Calculated properties

Calculations on Co8Ir15Zn9 (P3m1) with r²SCAN yield a modulus of rigidity of 119 GPa and a Young modulus of 307 GPa.
Calculations on GeTeSe (I2₁2₁2₁) with DD-r2SCANH with spin-orbit coupling yield a calculated energy gap of 1.3 eV.
Calculations on smirnite (Bi₂O₂(TeO₃)) with the study of doping limits (r2SCAN+rVV10, against HSE06's band edges) yield a p-type Fermi-level pinning energy above the valence-band maximum of 1.42 eV and an n-type Fermi-level pinning position below the conduction band edge of 0.79 eV.
Calculations on IrTa7Nb7ReO40 (P1) with r2SCANh yield a calculated energy gap of 1.7 eV.
With a learned potential, on slabs that it relaxed and DFT didn't, we obtain for VCoSi (Pnma) a Wulff-averaged surface energy from slabs optimized by a machine learning interatomic potential without DFT relaxation of 2.96 J/m2, a percentage area of the dominant form in the equilibrium habit, from slabs optimised with a machine-learned interatomic potential and not DFT of 33 %, an equilibrium morphology flatness from MLFF-optimised slabs without DFT re-optimisation of 1.01, a Wulff shape elongation (MLIP-relaxed slabs, no DFT relaxation) of 1.01 and a Wulff shape sphericity (MLIP-relaxed slabs, no DFT relaxation) of 0.96.
Calculations on Ni₆GaGe₂Sb (P3m1) with r²SCAN yield a bulk elastic modulus of 166 GPa.
With r²SCAN, we obtain for Y₈AlSi₂O₁₆(AsO₄) (P1) a crystal density of 4.50 g/cm³, a formation energy with respect to competing phases of 29 meV atom⁻¹ and a cohesive energy (E_coh) of 6.76 eV per atom.
With HSE, we obtain for Ba₂LaTaO₆ (P2₁/c) a calculated energy gap of 5.1 eV.
With r2SCAN+rVV10, we obtain for SnSi9 (P21) a net magnetic moment μ of 0.0 μ_B/atom.
With r2SCAN+rVV10, we obtain for Ta6C2NCl6 (P-31m) an enthalpy of formation of -1.1 eV per atom.
Calculations on Ti4Ta2InC4Sb2 (P3m1) (no spin) with r²SCAN yield a crystal density of 8.44 g/cm³, a cohesive energy (E_coh) of 6.32 eV per atom and an electronic density of states at the Fermi level N(E_F) of 0.392 per eV per atom.
With r²SCAN, we obtain for the (001) surface of LiBiSc2Mo6O24 (P21) (on: anion) an E_ads(H) on an anion of -2.33 eV.
Calculations on SiTe₂ (I4₁/acd) with r2SCAN+rVV10 yield a volume of 34 Å^3/atom.
With HSE06+D3, we obtain for HgCdZn(SH)S₂Cl (Pm) a calculated direct gap E_g^dir of 2.52 eV, a calculated band gap with SOC of 2.51 eV, a crystal density of 4.88 g/cm³ and a formation energy with respect to competing phases of 40 meV atom⁻¹.
Calculations on Be₂Ge₂AsP₃ (Pc) with r²SCAN yield a volume of 18 Å^3/atom.
With HSE, we obtain for Mg6O5(O2) (P-3m1) a calculated energy gap of 5.3 eV.
With r²SCAN, we obtain for RaMgSi (P4/nmm) a bulk elastic modulus of 32 GPa.
With r2SCAN+rVV10, we obtain for K₂CuZnAlTe₄ (I222) a volume of 30 Å^3/atom.
Calculations on PbCr₂Sn₃O₈(PO₄)₄ (P1) with r2SCAN+rVV10 yield a net magnetic moment μ of 0.0 μ_B/atom.
With r²SCAN, we obtain for a neutral missing magnesium atom in Mg₂NiRhAs₂ (Pmn2₁) (Mg-rich chemical potentials) a formation energy of 0.9 eV.
With r²SCAN, we obtain for a (001)-oriented surface of TiTa₃PbB₄ (Immm) a specific surface energy of 0.3 J/m2.
Calculations on InGaSe₃ (R3m) with HSE yield a calculated energy gap of 1.2 eV.
Calculations on LaHf₂Ir₂ (I4/mmm) with r²SCAN yield a bulk elastic modulus of 138 GPa.
With r²SCAN, we obtain for IrPS (P213) a r2SCAN electronic dielectric constant of 12.96.